* amorphous InGaZnO4 (cooled at 3 K/ps), Zn atom (bonded to 4 O; 3.27 Å from the defect) at interstitial H (charge +1; as a hydroxyl; nearest metals Zn at 2.5 Å, In at 2.6 Å, Ga at 2.9 Å, Zn at 2.9 Å and Zn at 3.1 Å): HSE06 on r²SCAN geometries (remark: such values missed their lab check; a learned potential made the glass; includes a lasting rearrangement of the glass) ⁶⁷Zn quadrupole coupling constant (C_Q) 21.6 MHz